Computed values

Task: estimate the r²SCAN result for IrTl2Li2O6 (C2/m, No. 12).
Answer: magnetic moment 0.09 μB per atom

Task: estimate the r2SCAN shifted to the HSE06 gap result for PtMgLa2O6 (P21/c, No. 14).
Answer: direct-transition absorption onset at α = 1 × 10⁴ cm⁻¹ 4.18 eV, calculated optical absorption onset relative to E_g 0.28 eV, direct-transition absorption onset at α = 10 × 10⁴ cm⁻¹ 4.45 eV, α_dir(589 nm) 0.00 per μm and ideal solar cell efficiency for a 0.5 μm thick absorber with direct absorption only 0.0 %

Task: estimate the HSE result for CoNiMgO4 (Imma, No. 74).
Answer: largest absolute integrated magnetization in any Ni atomic sphere 0.89 μ_B

Task: estimate the r2SCAN+U+rVV10 result for VCl2·2H2O (C2/m).
Answer: hole mass along the b-axis 22 mₑ and hole effective mass at 2° from the a axis 32 mₑ

Task: estimate the HSE result for RbPuO5P (C2/c, No. 15).
Answer: calculated VBM–CBM gap 2.67 eV

Task: estimate the r2SCAN+rVV10 result for C20H14BrClN2O2 (P-1, No. 2).
Answer: effective hole mass parallel to a 11 mₑ

Q: What does r2SCAN+rVV10 give for UK2OS3 (Immm, No. 71)?
A: The 2p orbital population per O atom (occupied states) is 4.4, the VBM-referenced center of mass of the occupied O 2p partial DOS is -3.94 eV, the 3p orbital population per S atom (occupied states) is 4.6 and the VBM-referenced center of mass of the occupied S 3p partial DOS is -1.39 eV.

Task: estimate the r²SCAN result for Rb3TeO4F (P-43m).
Answer: ratio of bulk modulus to shear modulus 2.50, speed of longitudinal sound waves 3.34 km/s, shear wave velocity 1.70 km/s, mean sound velocity v_m 1.91 km/s, Debye temperature T_D 200 K and κ_L,min 0.47 W m⁻¹ K⁻¹

Q: What does r²SCAN give for the 121Sb Mössbauer spectrum of FeGaSbO6 (C2/c)?
A: The Sb isomer shift relative to InSb is 7.78 mm/s, the quadrupole coupling eQV_zz at the Sb site is 3.31 mm/s, the Sb-site V_zz is -7.55 ×10²¹ V/m² and the Sb-site field-gradient asymmetry parameter is 0.72.

Q: What does r2SCAN+rVV10 give for C10H14O2 (P21/c, No. 14)?
A: The O-site V_zz is 17.4 ×10²¹ V/m², the O-site field-gradient asymmetry parameter is 0.74, the magnitude of C_Q(O) is 10.8 MHz and the maximum oxygen nuclear quadrupole resonance (NQR) frequency is 2.98 MHz.

Q: What does r²SCAN give for Sn3Zn6Y2 (P-62m, No. 189)?
A: The ρλ along the worst axis is 43.0 ×10⁻¹⁶ Ω m².

Q: What does r2SCAN+rVV10 give for ZnHgCl2 (I4/mcm, No. 140)?
A: The energy above hull (E_hull) is 160 meV per atom, the cohesive energy of the solid is 2.17 eV/atom, the density ρ is 4.54 g/cm³ and the SOC-corrected formation energy is -0.892 eV/atom.

Q: What does r2SCAN shifted to the HSE06 gap + spin-orbit coupling give for Bi2ZrCs2 (Ibam, No. 72)?
A: The refractive index n (λ → ∞) is 3.07, the electronic dielectric constant is 9.41, the 589 nm refractive index is 2.93, the long-wavelength Δn is 1.374, the Δn at 589 nm is 0.713 and the direct-transition absorption onset at α = 1 × 10⁴ cm⁻¹ is 0.64 eV.

Q: What does r²SCAN give for Sr2Cu4SbAs3 (P-4m2)?
A: The calculated VBM–CBM gap is 0.00 eV.

Q: What does HSE give for Na3Ba3AsP2 (P-62m)?
A: The calculated VBM–CBM gap is 1.54 eV.

Task: estimate the r²SCAN result for CoRhSi (P4/nmm).
Answer: Drude plasma frequency 2.15 eV, √⟨v_F²⟩ 2.46 ×10⁵ m/s, resistivity–mean free path product (ρλ) 28.5 ×10⁻¹⁶ Ω m², ħω_p,min 2.07 eV, maximum plasma energy ħω_p 2.30 eV and resistivity–mean free path product along the best axis 23.9 ×10⁻¹⁶ Ω m²